First-principles data

- cubic MgTe₂ (100) deposited on rock-salt CdO (100): r²SCAN+rVV10 work per unit area to separate the interface into two free surfaces 0.63 J m-2, shortest nearest-neighbor distance across the interface 1.97 Å, interfacial dipole 1.03 eV
- ZnO (101̄0) covered by Rh (001): r²SCAN+rVV10 (remark: this method failed a lab check: a work of adhesion's change between two substrates) reversible work per unit area to separate the interface into two free surfaces 2.24 J m-2, interfacial work of adhesion (bounded above by 2γ of the metal) 2.24 J m-2, wetting angle 106 deg